Within transition-state theory on optB88-vdW//r2SCAN+rVV10, the reaction ZrCp(NMe2)3 → C11H22N3Zr* + H* (by C-H scission; ZrCp(NMe2)3 = (cyclopentadienyl)tris(dimethylamido)zirconium) at a full inhibitor layer of aniline (bound by aniline → C6H6N* + ½ H2; 2.7 per nm²), less one molecule per cell, on clean W(110) (at a gas pressure of 10 Pa, in a 1.48 nm² simulation cell) (remark: not checked against measurements; assumes that the H is carried off; with estimated vibrations) is found to have a log10(r_net / s⁻¹) per site at 150 °C, competing reactions neglected of 2.1, a log10(r_net / s⁻¹) per site at 250 °C, competing reactions neglected of 0.4 and a log10(r_net / s⁻¹) per site at 350 °C, competing reactions neglected of -0.8.
Within transition-state theory on HSE06-D3(BJ)//r2SCAN+rVV10, the reaction C11H19O2* + H2O → Hthd + OH* at a full inhibitor layer of 2,2,6,6-tetramethyl-3,5-heptanedione (enol) (bound by Hthd + OH* → C11H19O2* + H2O; 1.7 per nm²) on a-HfO₂ (6.7 OH/nm²) (at a gas pressure of 10 Pa, in a 1.19 nm² simulation cell) (remark: r2SCAN+rVV10 missed its lab check on layers' densities and losses; crowded by its periodic images; one patch of a glass that a learned potential made) is found to have an Arrhenius E_a of the reaction from the adsorbed state at 250 °C of 1.93 eV, a decadic logarithm of the rate coefficient in s⁻¹ for reaction out of the adsorbed state at 250 °C of -5.4, a log10 of the back-reaction rate constant in s⁻¹ at 250 °C of 12.4 and a log10 of the fraction of impinging molecules that react at 250 °C of -13.4.
Within r2SCAN+rVV10, the reaction [C4H9S]* + Ru(EtCp)(NC4H4) → EtCp* + [C4H9S]Ru(NC4H4) (Ru(EtCp)(NC4H4) = (ethylcyclopentadienyl)(pyrrolyl)ruthenium) at a full inhibitor layer of butanethiol (bound by BuSH → C4H9S* + ½ H2; 5.6 per nm²) on bare TiN(100) (1.78 nm² cell) (remark: not checked against measurements; from a constrained structure, not a true saddle; the reference layer relaxed to a lower form) is found to have a transition-state level, with the zero of energy at the separated reactants of 8.05 eV.
Within transition-state theory on r2SCAN+rVV10, the reaction C12H28NSi* + H2O → SiMe2(nOct)(NMe2) + OH* at a full inhibitor layer of (dimethylamino)dimethyl(octyl)silane (bound by SiMe2(nOct)(NMe2) → SiC12H28N* + ½ H2; 1.3 per nm²) on bare Cu(111) (1.48 nm² cell, gas at 10 Pa) (remark: this method missed its lab check on layers' densities and losses; crowded by its periodic images) is found to have an Arrhenius E_a of the reaction from the adsorbed state at 250 °C of 0.90 eV, a log10 of the first-order pre-exponential factor for reaction of the adsorbed species in s⁻¹ at 250 °C of 11.2, a decadic logarithm of the rate coefficient in s⁻¹ for reaction out of the adsorbed state at 250 °C of 2.5, a log10 of the back-reaction rate constant in s⁻¹ at 250 °C of 0.0 and a log10 of the fraction of impinging molecules that react at 250 °C of -9.1.
Within rev-vdW-DF2//r2SCAN+rVV10, the reaction O-[C3H9Si]* + SiH(NMe2)3 → O-SiH(NMe2)2* + [C3H9Si]NMe2 (SiH(NMe2)3 = tris(dimethylamino)silane) at a full inhibitor layer of (dimethylamino)trimethylsilane (bound by SiMe3(NMe2) + H* → SiC3H9* + C2H7N; 0.7 per nm²) on SiOCH, modeled as methylated amorphous SiO₂ with 2.8 Si-CH₃ and 1.4 OH per nm² (A = 1.45 nm² per cell) (remark: not checked against measurements; one patch of a glass that a learned potential made; the slab may have a lower form) is found to have an adsorbed-product state energy with respect to the isolated reactants of -0.34 eV and a reaction energy including product desorption, relative to the separated reactants of -0.08 eV.
MoF6 adsorbed on a full inhibitor layer of 3-hexyne (bound by hexyne → C6H9* + ½ H2; 3.3 per nm²), less one molecule per cell, on clean Mo(110) (A = 1.54 nm² per cell) was studied in r2SCAN+rVV10 (remark: not checked against measurements), where its ΔE_ads for the molecularly adsorbed state (negative = stable) equals -3.70 eV.
Within r2SCAN+rVV10, the reaction MoF6 → MoF5* + F* on Ru(0001) at full monolayer H* coverage on fcc sites (A = 1.01 nm² per cell) (remark: the saddle may be that of another motion) is found to have a d_TS(Mo–F) of the bond cleaved in the reaction of 3.79 Å, a lower limit of the transition-state imaginary frequency of 20 1/cm and a ZPE(TS) − ZPE(separated reactants) of -0.03 eV.
(cyclopentadienyl)indium adsorbed on a full inhibitor layer of aniline (bound by aniline + OH* → C6H6N* + H2O; 4.5 per nm²) on a-Al₂O₃ (7.2 OH/nm²) (A = 1.11 nm² per cell) was studied in r2SCAN+rVV10 (remark: not checked against measurements; one patch of a glass that a learned potential made; the slab has a lower form), where its ΔE_ads for the molecularly adsorbed state (negative = stable) equals -0.35 eV.
Within rev-vdW-DF2//r2SCAN+rVV10, the reaction N-H* + Hf(NEtMe)4 → N-Hf(NEtMe)3* + HNEtMe (Hf(NEtMe)4 = tetrakis(ethylmethylamido)hafnium) on amorphous Si₃N₄ slab terminated by F (4.3 per nm²) and NH (4.3 per nm²) (A = 1.16 nm² per cell) (remark: not checked against measurements; its edge-sharing tetrahedra may be unusually reactive; one patch of a glass that a learned potential made; the slab has a lower form) is found to have an adsorbed-product state energy with respect to the isolated reactants of -1.39 eV, a reaction energy including product desorption, relative to the separated reactants of -0.95 eV and a by-product desorption energy of 0.44 eV.
The reaction C5H13O2Si* + H* → C3H8 + C2H6O2Si* at a full inhibitor layer of trimethoxy(propyl)silane (bound by Si(nPr)(OMe)3 + H* → SiC5H13O2* + CH4O; 2.0 per nm²) on W native oxide, modeled as a-WO₃ with 4.1 OH/nm² (A = 1.46 nm² per cell) was studied in r2SCAN+rVV10 (remark: this method missed its lab check on layers' densities and losses; a higher saddle may lie on the way; a lower path may exist; one patch of a glass that a learned potential made), where its E_a equals 2.12 eV.